{"formula": "SnSSe", "sg": "P-3m1, No. 164", "case": "substitutional Bi impurity at the Se site (Bi(Se)), 1 in 8", "xc": "PBE+D3", "remark": "doubtful: it includes the strain energy of another functional's geometry", "ΔE_sub [eV]": 1.4}
{"formula": "CaZn2Sb2", "sg": "P-3m1", "case": "Al substituting for Zn, 1 in 12", "xc": "GGA-PBE", "ΔE_sub [eV]": 0.4}